With DFT-PBE, we obtain for tetragonal HfO2 (space group P42/nmc, No. 137) (remark: doubtful: it includes the strain energy of another functional's geometry) an E − E(Pca21) of 26.03 meV atom⁻¹.